hydrogen interstitial (H_i) in a-In-W-Zn-O with In:W:Zn = 3:1:2, sample-averaged, EF = CBM, ½H2 reference / DD-PBE0 (remark: a learned potential made the glass; the activation energy is too high, to judge by measurements on In-Ga-Zn oxides) / ΔEf(min) + ΔEm(long-range) for charge state +1: 0.95 eV
amorphous In-Ga-Zn oxide (In:Ga:Zn = 3:2:1), O atom (bonded to 3 In and 1 Ga; 2.40 Å from the defect) at an O vacancy (charge +2; the missing O was bonded to 2 In, 1 Ga and 1 Zn; nearest metals In at 2.3 Å, In at 2.3 Å, Ga at 2.3 Å, Zn at 2.4 Å and Ga at 3.6 Å) / HSE06 on r2SCAN geometries (remark: such values missed their lab check; a learned potential made the glass; includes a lasting rearrangement of the glass; the sign means little, as η is near 1) / ¹⁷O C_Q: 2.71 MHz